Crystal; Symmetry; Case; Functional; Remark; Formation energy [eV]
monoclinic Sn3Ge7Si2; C2, monoclinic; neutral vacancy on the germanium sublattice (V_{Ge}) (site 4 of 6), 36-atom cell, from the pure elements; HSE06; doubtful: it includes the strain energy of another functional's geometry; 1.43